DFT results

(0001) face of beta-Si3N4 carrying 6.0 NH2 sites and 6.0 NH sites per nm², band of the symmetric N-H stretch of weakly hydrogen-bonded NH2 bonded to Si (one mode per cell) at the reacting site after the step N-H* + RuCp2 → N-Ru(C5H5)* + CpH, 1.5 nm² cell by DFT-PBEsol (remark: such values missed their lab check in r2SCAN+rVV10; the product may have lower forms) → harmonic wavenumber 3322 cm-1
clean rhodium (111) surface, reaction SiCl4 → SiCl3* + Cl* (dissociative adsorption), 0.99 nm² cell by r2SCAN+rVV10 (remark: r2SCAN+rVV10's magnetism here may be an artefact) → Si-Cl distance at the transition state (a bond that the reaction breaks) 2.07 Å, lower bound on the transition state's imaginary frequency 139 cm-1